Calculated properties

1. a 5-atom Bi cluster on monolayer WSe2, lowest heaped or upright form: r2SCAN+rVV10 shortest Bi-Bi distance within the cluster 2.97 Å, shortest distance to a surface Se atom 3.54 Å, net Bader charge on the cluster 0.20 e, net Hirshfeld spin moment on the cluster 0.8 μB, adhesion energy against the free cluster frozen in this shape (positive if bound) 0.91 eV